Simulation summary

Mn$_2$S$_6$Ta$_9$ (P-62m) by DFT-r2SCAN -> density of states at the Fermi level 0.52 per eV per atom
CsBe2H5 (P4132) by DFT-r2SCAN -> volume 12.5 Å3/atom